compound	space group	system	method	remark	highest zone-center phonon frequency [cm⁻¹]
NiSiO₃ (nickel metasilicate)	R-3	uniaxial strain ∥ [0001]: -2.25%	GGA-PBEsol	without LO-TO splitting	765
In5Al2As4P3	R3m	-	GGA-PBEsol	without LO-TO splitting	427